Computed values

1. Cd2ZnS2Te in I-4m2: Stillinger-Weber (force field) Hill-averaged shear modulus G$_H$ 24.68 GPa, Young's modulus (Voigt–Reuss–Hill average) 65.50 GPa, elastic modulus C$_{11}$ 109.0 GPa, elastic modulus C$_{12}$ 39.36 GPa, elastic modulus C$_{13}$ 47.29 GPa, elastic modulus C$_{33}$ 84.65 GPa
2. CsLiSnBr$_2$Cl$_4$ in C2, #5: GGA-PBEsol static dielectric constant 6.5
3. BaCa$_2$O$_3$ in Immm, #71: GGA-PBEsol transverse elastic wave velocity in the polycrystal 2.925 km/s, θ$_D$ from elastic constants 382.4 K
4. MnGa$_4$ in Im$\bar{3}$m, #229, +2% biaxial strain parallel to (111), zero out-of-plane strain: GGA-PBEsol magnetic moment 0.00 Bohr magnetons per atom
5. Ta$_4$Rh in I4/m, #87: r²SCAN+SOC ΔH$_f$ -0.25 eV per atom
6. RhAu in Fddd, #70: WC density of electronic states g(E) within roughly 0.4 eV on either side of the Fermi level 1.229 states/eV per atom, degree of spin polarisation around E$_F$ -9.22 %, largest on-site spin moment 0.793 μB
7. Na$_2$CdSnS$_4$ in I$\bar{4}$, #82: GGA-PBEsol lowest ω$_{opt}$(Γ) (< 0 if imaginary) 67.40 cm^-1, average high-frequency dielectric constant 4.631, mean long-wavelength refractive index 2.152, double refraction (n$_e$ − n$_o$) 0.041
8. ordered Cd$_{0.8}$Hg$_{0.2}$Te in I$\bar{4}$m2, #119: GGA-PBEsol θ$_D$ from elastic constants 155.0 K
9. Y2CoRh2Ge in C2/m: PET-OMat-S (machine-learned potential) average volume per atom 17.3 A^3/atom
10. TaRhCoZn in I-4m2, at 20 GPa: r²SCAN+rVV10 density of electronic states g(E) within roughly 0.2 eV on either side of the Fermi level 0.316 states/eV per atom, mean carrier speed at the Fermi energy 5.883 10⁵ m/s
11. KLi$_5$F$_6$ in C2/m, #12: PET-MAD-S 1.6 (machine-learned potential) highest phonon frequency at q = 0 for the cell used in the calculation 594.3 cm^-1
12. CaZnGe in P63/mmc: BEEF-vdW ΔH$_f$ -0.52 eV per atom